Calculated properties

According to r2SCAN, the (015) face of NbW9 (P2/m, no. 10) has a WF of 4.77 eV.
According to r2SCAN+rVV10, a β-DyH2(111)/hexagonal GaN(0001)A junction (remark: this method failed a lab check: work of separation) has a work of interfacial separation of 2.76 J/m^2.